DFT results

Calculations on the reaction Ru(C2H5)Cp(CO)2* → Ru(C2H5)(CO)2* + (Cp)* on Ru(10-15) with RPBE//rev-vdW-DF2 (remark: this method puts whole depositions too far uphill) yield a ΔE_r (each adsorbed species calculated separately) of -1.96 eV.